Calculated properties

MACE-MPA-0 (machine-learned potential) gives samarium iron carbide (SmFe₂C₂) (I4/mmm) (biaxially strained by +3% in the (100) plane) an E(ε) − E(0) of 20.71 meV atom⁻¹ and an avg. in-plane stress (+ = tension) of 8.943 GPa.
r²SCAN predicts that α-Y2Si2O7 (P-1) (+1% uniaxial strain along [001], other dimensions held) has an E(ε) − E(0) of 0.775 meV atom⁻¹ and a tension-positive uniaxial stress of 2.039 GPa.